Computed values

formula; functional; rms displacement along one axis at 0 K (Ho) [Å]; rms displacement along one axis at 0 K (Sn) [Å]; rms displacement along one axis at 0 K (O) [Å]
Ho2Sn2O7 pyrochlore; r²SCAN; 0.032; 0.028; 0.054